Computed values

Compound & Symmetry & Method & Compression modulus [GPa] \\
\hline
Zr6C2O & Pnnm & DFT-r2SCAN & 152 \\
YRh3P2 (yttrium rhodium phosphide) & C2/m & DFT-r2SCAN & 188 \\